Simulation summary

| Compound | Symmetry | Case | Theory | Remark | E$_f$ [eV atom⁻¹] |
|---|---|---|---|---|---|
| Pb$_2$Cs$_2$Cl$_3$I$_3$ | No. 115 | - | DFT (PBE) | - | -1.3 |
| ordered Ge$_{0.5}$Sn$_{0.5}$C | No. 187 | - | rVV10 | - | 1.2 |
| ordered WSe$_{1.25}$Te$_{0.75}$ | No. 8 | - | MACE-MPA-0+D3(BJ) (machine-learned potential) | - | -0.4 |
| hafnium zirconium molybdenum nitride (HfZr$_3$Mo$_2$N$_6$) | No. 164 | - | MACE-MPA-0 (machine-learned potential) | - | -1.0 |
| AlGaB$_2$N$_4$ | No. 156 | - | MACE-MPA-0 (machine-learned potential) | doubtful: it includes the strain energy of another functional's geometry | -0.4 |
| ordered Ge$_{1.5}$Si$_{1.5}$N$_4$ | No. 146 | - | DFT (PBEsol) | - | -0.6 |
| Nb$_3$Ti$_3$C$_2$N$_4$ | No. 156 | - | DFT-LDA | - | -1.5 |
| intermetallic Co$_9$Rh | No. 38 | - | DFT (PBE) | - | 0.0 |
| manganese bismuth oxide (MnBi$_2$O$_4$) | No. 130 | - | PBE+U | - | -1.7 |
| lead hafnium titanium oxide (Pb$_2$HfTiO$_6$) | No. 123 | - | DFT-LDA | - | -2.8 |
| Na2TlIn | F-43m | - | AM05 | - | -0.1 |
| Sn$_2$OF$_2$ | No. 12 | - | r2SCAN meta-GGA | doubtful: it includes the strain energy of another functional's geometry | -2.0 |
| HfTiCN | No. 8 | - | PET-OMAD-S (machine-learned potential) | - | -1.5 |
| FeInPBr | No. 99 | - | rev-vdW-DF2 | - | 0.0 |
| FeCoB2 | P21/m | - | DFT-LDA | doubtful: it includes the strain energy of another functional's geometry | -0.4 |
| intermetallic LaIrPb$_3$ | No. 107 | - | DFT (PBEsol) | - | -0.1 |
| CrCuInAl | P4mm | - | DFT (PBE) | not the ground state | 0.1 |
| LiBa3N | P63/mmc | - | r2SCAN meta-GGA | - | -0.4 |
| gallium selenide (GaSe) | - | 2D form | DFT (PBE) | - | -0.6 |
| intermetallic W$_2$Fe$_4$ZnSn | No. 166 | FM | PW91 | doubtful: it includes the strain energy of another functional's geometry | 0.1 |
| niobium molybdenum nitride (NbMoN$_2$) | No. 164 | - | DFT (PBEsol) | - | -0.9 |
| Pt3Zn3Ge2 | Pm | - | DFT-LDA | doubtful: it includes the strain energy of another functional's geometry | -0.3 |
| tantalum molybdenum sulfide (TaMo$_3$S$_8$) | No. 25 | - | r2SCAN meta-GGA | doubtful: it includes the strain energy of another functional's geometry | -1.0 |
| magnesium manganese sulfide (MgMn$_2$S$_4$) | No. 227 | - | SevenNet-0 (machine-learned potential) | - | -0.8 |